gas-phase dissociation BH(OiPr) → B(OiPr) + H by PBE0-D3(BJ)//ωB97X-D3(BJ) (remark: not checked against measurements) => bond dissociation energy (BDE) at 0 K 2.50 eV
vapor-phase GaCl(OH)2 splitting into neutral GaCl(OH) and OH fragments by PBE0-D3(BJ)//ωB97X-D3(BJ) (remark: not checked against measurements) => bond dissociation energy (BDE) at 0 K 4.12 eV
gas-phase dissociation MoCp2H → MoCp2 + H by PBE0-D3(BJ)//ωB97X-D3(BJ) (remark: not checked against measurements) => bond dissociation energy (BDE) at 0 K 2.58 eV
the gas-phase dissociation ZnBr2 → ZnBr + Br by CCSD(T)//ωB97X-D3(BJ) (remark: not checked against measurements) => bond dissociation energy (BDE) at 0 K 3.90 eV
vapor-phase Zn(O2CH)2 splitting into neutral Zn(O2CH) and O2CH fragments by B2GP-PLYP-D3(BJ)//ωB97X-D3(BJ) (remark: not checked against measurements) => bond dissociation energy (BDE) at 0 K 4.62 eV
gas-phase dissociation MoCp(OH) → Mo(OH) + Cp by B2GP-PLYP-D3(BJ)//ωB97X-D3(BJ) (remark: not checked against measurements) => bond dissociation energy (BDE) at 0 K 4.36 eV
unimolecular decomposition of PdI2(g) to PdI(g) and I(g) by ωB97M-V//ωB97X-D3(BJ) (remark: not checked against measurements; unsure, as CCSD(T) disagrees; includes a large, rough spin-orbit shift) => bond dissociation energy (BDE) at 0 K 1.32 eV
the gas-phase dissociation SiMe3Et → SiMe3 + C2H5 by B2GP-PLYP-D3(BJ)//ωB97X-D3(BJ) (remark: not checked against measurements) => bond dissociation energy (BDE) at 0 K 3.68 eV
gas-phase dissociation Mo(NtBu)(OH)2 → Mo(NtBu)(OH) + OH by ωB97M-V//ωB97X-D3(BJ) (remark: not checked against measurements; a ground state's spin is unsure) => bond dissociation energy (BDE) at 0 K 4.27 eV
the gas-phase dissociation 1,4-C6H4(NH2)2 → C6H6N (SMILES Nc1cc[c]cc1) + NH2, parent molecule: 1,4-diaminobenzene by CCSD(T)//ωB97X-D3(BJ) (remark: not checked against measurements) => bond dissociation energy (BDE) at 0 K 4.37 eV
gas-phase dissociation MoO2Cl(NEtMe) → MoO2Cl + NEtMe by r2SCAN-D4//ωB97X-D3(BJ) (remark: not checked against measurements) => bond dissociation energy (BDE) at 0 K 3.62 eV
gas-phase dissociation GeMe3(OtBu) → GeMe2(OtBu) + CH3 by PBE0-D3(BJ)//ωB97X-D3(BJ) (remark: not checked against measurements) => bond dissociation energy (BDE) at 0 K 3.27 eV